Computed values

## a-SiO2 slab with 4.1 surface OH per nm², NH3 adsorbed on a full inhibitor layer of bis(dimethylamino)dimethylsilane (bound by SiMe2(NMe2)2 + H* → SiC4H12N* + C2H7N; 2.1 per nm²), 1.45 nm² of surface per supercell
transition-state theory on optB88-vdW//r2SCAN+rVV10 results
remark: r2SCAN+rVV10 missed its lab check on layers' densities and losses; one patch of a glass that a learned potential made; the slab has a lower form
Arrhenius desorption activation energy of the intact molecule at 250 °C: 0.26 eV
log10 k_des (k_des in s⁻¹) for desorption of the intact molecule at 150 °C: 12.3
log10 k_des (k_des in s⁻¹) for desorption of the intact molecule at 250 °C: 12.9

## bare amorphous Al2O3 substrate, tetrakis(ethylmethylamido)hafnium adsorbed, 1.11 nm² of surface per supercell
transition-state theory on ωB97M-V//r2SCAN+rVV10 results
remark: not checked against measurements; crowded by its periodic images; includes a rearrangement of the surface; one patch of a glass that a learned potential made
Arrhenius desorption activation energy of the intact molecule at 250 °C: 4.65 eV
log10 k_des (k_des in s⁻¹) for desorption of the intact molecule at 150 °C: -31.1
log10 k_des (k_des in s⁻¹) for desorption of the intact molecule at 250 °C: -20.5
log10 k_des (k_des in s⁻¹) for desorption of the intact molecule at 350 °C: -13.3
log10 k_des (k_des in s⁻¹) for desorption of the intact molecule at 450 °C: -8.1

## clean (110) facet of W, Si2Cl6 adsorbed on a full inhibitor layer of aniline (bound by aniline → C6H6N* + ½ H2; 2.0 per nm²), 1.48 nm² of surface per supercell
transition-state theory on optB88-vdW//r2SCAN+rVV10 results
remark: not checked against measurements; with estimated vibrations
Arrhenius desorption activation energy of the intact molecule at 400 °C: 2.08 eV
log10 k_des (k_des in s⁻¹) for desorption of the intact molecule at 250 °C: -2.4
log10 k_des (k_des in s⁻¹) for desorption of the intact molecule at 400 °C: 2.1
log10 k_des (k_des in s⁻¹) for desorption of the intact molecule at 550 °C: 4.9

## clean (0001) facet of Ru, bis(ethylcyclopentadienyl)ruthenium adsorbed on a full inhibitor layer of C6H6 (bound by C6H6 → C6H6*; 2.5 per nm²), less one molecule per cell,, 1.57 nm² of surface per supercell
transition-state theory on rev-vdW-DF2//r2SCAN+rVV10 results
remark: not checked against measurements; with estimated vibrations
Arrhenius desorption activation energy of the intact molecule at 250 °C: 0.65 eV
log10 k_des (k_des in s⁻¹) for desorption of the intact molecule at 150 °C: 10.4
log10 k_des (k_des in s⁻¹) for desorption of the intact molecule at 250 °C: 12.0
log10 k_des (k_des in s⁻¹) for desorption of the intact molecule at 350 °C: 13.0

## bare (100) face of TiN, Hf(NO3)4 adsorbed, 1.16 nm² of surface per supercell
transition-state theory on rev-vdW-DF2//r2SCAN+rVV10 results
remark: not checked against measurements; a lower, reacted state exists; the adsorbed molecule has a nearly broken bond
Arrhenius desorption activation energy of the intact molecule at 250 °C: 4.61 eV
log10 k_des (k_des in s⁻¹) for desorption of the intact molecule at 150 °C: -33.6
log10 k_des (k_des in s⁻¹) for desorption of the intact molecule at 250 °C: -23.0
log10 k_des (k_des in s⁻¹) for desorption of the intact molecule at 350 °C: -15.9
log10 k_des (k_des in s⁻¹) for desorption of the intact molecule at 450 °C: -10.8

## amorphous Si3N4 with 4.3 NH2 and 4.3 NH per nm², MoO2Br2 adsorbed, 1.16 nm² cell
transition-state theory on HSE06-D3(BJ)//r2SCAN+rVV10 results
remark: not checked against measurements; one patch of a glass that a learned potential made; the slab has a lower form
Arrhenius desorption activation energy of the intact molecule at 250 °C: 1.67 eV
log10 k_des (k_des in s⁻¹) for desorption of the intact molecule at 150 °C: -1.9
log10 k_des (k_des in s⁻¹) for desorption of the intact molecule at 250 °C: 2.0
log10 k_des (k_des in s⁻¹) for desorption of the intact molecule at 350 °C: 4.5
log10 k_des (k_des in s⁻¹) for desorption of the intact molecule at 450 °C: 6.4

## clean (110) facet of Mo, MoO2Br2 adsorbed on a full inhibitor layer of bis(dimethylamino)dimethylsilane (bound by SiMe2(NMe2)2 → SiC6H17N2* + ½ H2; 2.0 per nm²), less one molecule per cell,, 1.54 nm² of surface per supercell
transition-state theory on optB88-vdW//r2SCAN+rVV10 results
remark: not checked against measurements; with estimated vibrations
Arrhenius desorption activation energy of the intact molecule at 400 °C: 5.44 eV
log10 k_des (k_des in s⁻¹) for desorption of the intact molecule at 250 °C: -34.2
log10 k_des (k_des in s⁻¹) for desorption of the intact molecule at 400 °C: -22.5
log10 k_des (k_des in s⁻¹) for desorption of the intact molecule at 550 °C: -15.1

## a-HfO2 slab with 6.7 surface OH per nm², dimethylbis(methylcyclopentadienyl)hafnium adsorbed on a full inhibitor layer of acetic acid (bound by AcOH + OH* → C2H3O2* + H2O; 6.7 per nm²), less one molecule per cell,, 1.19 nm² of surface per supercell
transition-state theory on HSE06-D3(BJ)//r2SCAN+rVV10 results
remark: not checked against measurements; one patch of a glass that a learned potential made; with estimated vibrations
Arrhenius desorption activation energy of the intact molecule at 250 °C: 0.72 eV
log10 k_des (k_des in s⁻¹) for desorption of the intact molecule at 150 °C: 9.8
log10 k_des (k_des in s⁻¹) for desorption of the intact molecule at 250 °C: 11.5
log10 k_des (k_des in s⁻¹) for desorption of the intact molecule at 350 °C: 12.6